DFT results

monoclinic FePt₃Cu (C2/c, no. 15) | r2SCAN meta-GGA | magnetization 0.67 T | spin polarization of the density of states at the Fermi level -39 %